Task: estimate the PBE result for MgHgZn2Te4 in P-4m2 (-2.25% axial strain in the [100] direction).
Answer: lowest zone-centre optic mode frequency (negative when imaginary) 25.71 1/cm

Task: estimate the PBEsol result for a sheet of MgCdCl4 (+2% uniaxial strain in its plane, at right angles to a shortest lattice vector).
Answer: lowest zone-centre optic mode frequency (negative when imaginary) 69.40 1/cm